First-principles data

orthorhombic rhodium silicide (Rh2Si) [Pnma], (100)-oriented surface, 10.7 Å slab; DFT-r2SCAN; surface energy per unit area: 2.34 J/m²
trigonal Ti3VC2P2 [P3m1], (11-20)-oriented surface, 6.2 Å slab; DFT-HSE06 (remark: doubtful: it includes the strain energy of another functional's geometry); surface energy per unit area: 2.54 J/m²